Task: estimate the r2SCAN meta-GGA result for rhombohedral barium titanate ((11-20) biaxial strain, ε_∥ = +1.6%, ε_⊥ = 0).
Answer: energy relative to the unstrained cell 5.472 meV/atom and mean in-plane stress, positive in tension 4.005 GPa

Task: estimate the MACE-MPA-0 (machine-learned potential) result for ZrNbCB (space group P4/mmm).
Answer: elastic constant C44 148.9 GPa, Poisson's ratio (Hill average) 0.237, longitudinal speed of sound in a polycrystal 8.280 km/s, transverse speed of sound in a polycrystal 4.861 km/s and elastic Debye temperature 682.9 K